With HSE06 hybrid DFT, we obtain for NaBaGeTaO$_{6}$ (F$\bar{4}$3m) a theoretical band gap of 5.25 eV. Calculations on Zr$_{3}$Ni$_{4}$Bi$_{4}$ (I$\bar{4}$2m) with r2SCAN meta-GGA yield a net magnetic moment of 0.00 μB/atom.